1. RbMg$_{4}$P$_{2}$Sb (space group P4/mmm, No. 123): DFT (r2SCAN) conduction-band effective mass 0.38 m_e